Calculated properties

Calculations on the reaction Ge-Se + H2S → Ge-SH + H-Se of one molecule with one Ge-Se bond in amorphous GeSe2 (at one 2.38 Å bond picked for a low product, with the attacked Ge bonded to 4 Se, and the leaving Se to 2 Ge at an angle of 81° to the bond, at the transition state) with r2SCAN+rVV10 (remark: a learned potential made the glass) yield an imaginary vibrational frequency with the remaining glass atoms frozen of 156 cm^-1, a distance between the attacked Ge and the leaving Se of 3.07 Å, a separation between the Ge under attack and the incoming molecule's S of 2.49 Å, an interatomic distance between the reacting molecule's S and the migrating H of 1.40 Å and a separation between the departing selenium and the hydrogen being transferred of 2.20 Å.